CdTe (cadmium telluride) (P6<sub>4</sub>22) | r2SCAN+rVV10 | Pugh's ductility index (B/G): 2.60 | longitudinal sound velocity: 3.36 km s⁻¹ | shear sound velocity: 1.69 km s⁻¹ | Debye-averaged speed of sound: 1.90 km s⁻¹ | Debye temperature θ<sub>D</sub>: 180 K | minimum lattice thermal conductivity: 0.38 W/mK [lab value: CdTe (F-43m): Debye temperature = 158 K; CdTe (zincblende, F-43m): longitudinal speed of sound = 3.4 km/s (300 K), transverse speed of sound = 1.7 km/s (300 K)]
K<sub>3</sub>TaTe<sub>3</sub>S (R3m) | r2SCAN+rVV10 shifted to the HSE06 gap | refractive index extrapolated to infinite wavelength: 2.31 | electronic contribution to the dielectric constant: 5.35 | refractive index n (λ = 589 nm): 2.73 | Δn (long-wavelength limit): 0.175 | 589 nm birefringence: 0.493 | direct-transition absorption onset at α = 1 × 10⁴ cm⁻¹: 2.00 eV
C<sub>15</sub>H<sub>19</sub>CoO (P-1) | r2SCAN+rVV10 | magnitude of the O quadrupole coupling constant: 10.9 MHz | highest NQR transition frequency for O: 3.25 MHz
BaY<sub>2</sub>Rh<sub>9</sub> (R-3m) | r²SCAN | NN Rh–Rh separation: 2.64 angstrom | shortest Y–Rh distance: 3.02 angstrom | shortest Ba–Rh distance: 3.07 angstrom
La<sub>4</sub>Mn<sub>5</sub>Si<sub>4</sub>O<sub>22</sub> (C2/m) | r2SCAN+U | electron DOS mass m<sub>de</sub>: 6.9 m_0 | effective conduction band density of states (300 K): 4.5e+20 cm⁻³ | energy separation to the next conduction band of the same spin: 0.10 eV | hole mass: 12 m_0 | m*<sub>DOS</sub>,h: 7.0 m_0 | valence-band effective DOS at room temperature: 4.6e+20 cm⁻³
TaWO4 (Cmmm) | r2SCAN+U | magnetic moment per atom: 0.00 μB/atom
Na<sub>2</sub>CuHgF<sub>6</sub> (P2<sub>1</sub>/c) | r²SCAN | magnetic moment at the Cu site: 0.76 μB
Sr<sub>2</sub>InGaN (P2<sub>1</sub>/m) | r2SCAN+rVV10 | magnitude of the Ga quadrupole coupling constant: 61.5 MHz | highest NQR transition frequency for Ga: 32.2 MHz | EFG tensor eigenvalue V<sub>zz</sub> for N: 1.66 ×10²¹ V/m² | asymmetry parameter of the electric field gradient at N: 0.57 | magnitude of the N quadrupole coupling constant: 0.821 MHz | highest NQR transition frequency for N: 0.733 MHz
Ca<sub>8</sub>Au<sub>2</sub>Bi (C2/m) | r²SCAN | shortest Ca–Au distance: 3.00 angstrom | shortest Ca–Bi distance: 3.37 angstrom
C₇H₅AlCl₂O₂ (P1̄, #2) | r2SCAN+rVV10 | splitting of the top two valence bands: 0.09 eV
SrAg<sub>2</sub>In<sub>6</sub> (P4/mmm) | r²SCAN | unscreened Drude ħω_p: 6.31 eV | smallest principal Drude plasma energy ħω_p: 3.76 eV | lowest plasmon energy: 10.44 eV | localized surface plasmon resonance quality factor −ε<sub>1</sub>/ε<sub>2</sub> at 633 nm: 1.3 | absorptance averaged over the solar spectrum in the opaque limit: 18 % | T<sub>vis</sub> of a 10 nm film: 17 %
AgGaAl (C2/m) | r²SCAN | Ag 4d partial density of states at the Fermi level per eV per Ag atom: 0.057 | Ga 4s partial density of states at the Fermi level per eV per Ga atom: 0.10 | Ga 4p partial density of states at the Fermi level per eV per Ga atom: 0.24 | Al 3p partial density of states at the Fermi level per eV per Al atom: 0.24
UV2O6 (P-31m) | r2SCAN+U | average atomic basin volume of uranium from Bader analysis: 14.5 Å3 | average atomic basin volume of vanadium from Bader analysis: 7.5 Å3 | average atomic basin volume of oxygen from Bader analysis: 12.2 Å3
C10H5FO3 (P-1) | r2SCAN+rVV10 | computed band gap: 2.14 eV
LiAlP<sub>2</sub>S<sub>6</sub> (C2/c) | r2SCAN+rVV10 | elastic modulus c<sub>11</sub>: 89.4 GPa | elastic modulus c<sub>12</sub>: 20.0 GPa | elastic modulus c<sub>13</sub>: 6.7 GPa | elastic modulus c<sub>22</sub>: 106 GPa | elastic modulus c<sub>23</sub>: 5.4 GPa | elastic modulus c<sub>33</sub>: 26.7 GPa
Sr<sub>5</sub>Ag<sub>2</sub>N (Fmmm) | r2SCAN+rVV10 | real part ε<sub>1</sub> of the complex permittivity for 633 nm light: -2.0 | absorptive part ε<sub>2</sub> of the complex permittivity for 633 nm light: 5.0